TiMoC (R3m), neutral vacant titanium site (Va_Ti) (site 1 of 2), 24-atom cell, from the pure elements; DFT (r2SCAN); formation enthalpy 4.06 eV
L12 HfIr3; AM05 (remark: doubtful); DOS within ~0.4 eV of EF 0.696 states/eV per atom
ZrCo6Si6 (P6/mmm); DFT (PBEsol); enthalpy of formation -0.69 eV atom⁻¹
Ta4ZnC2P (P-6m2); r²SCAN+rVV10; DOS within ~0.4 eV of EF 0.297 states/eV per atom
Sc3MnAl3Si2 (P-62m), (10-10) face, 11.4 Å film; DFT (r2SCAN) (remark: not the ground state); E_vac − EF 3.34 eV
Ti6Cu5Al (P4mm), neutral antisite aluminum on the titanium sublattice (Al_Ti) (site 5 of 6), 48-atom cell, from the pure elements; DFT (PBEsol); formation enthalpy -0.14 eV
CoCu2Al (C2/m), (010) face, 8.1 Å film; BEEF-vdW; DOS within ~0.2 eV of EF 0.561 states/eV per atom; DOS spin polarization near EF -27.24 %; largest local magnetic moment (spin contribution) 1.570 Bohr magnetons
LaFeSi2 (Cmcm), (001) surface, 6.0 Å film; hybrid DFT (HSE06) (remark: doubtful: it includes the strain energy of another functional's geometry); specific surface energy 0.80 J m-2
TaFe2Pb3O9 (P-3m1), neutral vacant oxygen site (Va_O) (next to 2 Fe), 30-atom cell; DFT (PBEsol); DOS within ~0.4 eV of EF 0.336 states/eV per atom; DOS spin polarization near EF -64.14 %; net μ_spin per cell 14.45 Bohr magnetons; largest local magnetic moment (spin contribution) 3.046 Bohr magnetons
nickel bismuthide (Cmcm), (100) face, 9.2 Å film; DFT (PBEsol) (remark: doubtful); DOS within ~0.2 eV of EF 0.630 states/eV per atom
CaAuCuGe2 (I-4m2); hybrid DFT (HSE06); DOS within ~0.4 eV of EF 0.259 states/eV per atom
LaAuGa2 (R-3m), substitutional germanium impurity at the gallium site (Ge_Ga), 1 in 16; mBEEF (remark: doubtful: it includes the strain energy of another functional's geometry); substitutional energy 0.02 eV
ordered InSe0.75S0.25 (Pm), nanosheet, 1 layer; HSE06+D3; theoretical direct gap Eg,dir 2.490 eV
ordered Sb2Se1.5Te1.5 (Cm), substitutional arsenic impurity at the tellurium site (As_Te) (site 2 of 3), 1 in 9; r²SCAN+D3(BJ); theoretical largest spacing between adjacent energy levels near the Fermi level 0.243 eV; theoretical energy of the lowest unoccupied state relative to the highest occupied state 0.000 eV; vs experimental value: undoped Sb2Se1.5Te1.5 (alloy): optical gap 0.09 eV (optical properties)
Zr2Cr3Si (P63/mmc), neutral vacant zirconium site (Va_Zr), 36-atom cell, from the pure elements; N12 (remark: doubtful: it includes the strain energy of another functional's geometry); formation enthalpy 4.09 eV
ordered Ta0.75Nb0.25P (Pmm2), neutral vacant phosphorus site (Va_P) (site 1 of 4), 32-atom cell, from the pure elements; GAM (remark: doubtful: it includes the strain energy of another functional's geometry); formation enthalpy 4.16 eV